Simulation summary

formula  space group  functional  result
Ti6CuGa  P4/mmm  r2SCAN  ρ_calc 5.44 g/cm^3; ΔE vs. competing phases 19 meV per atom; cohesive energy per atom 4.55 eV atom⁻¹; DOS(E_F) 0.72 per eV per atom
Y6O8(O2)  C2/m  r2SCAN  mean atomic volume 13.5 Å^3/atom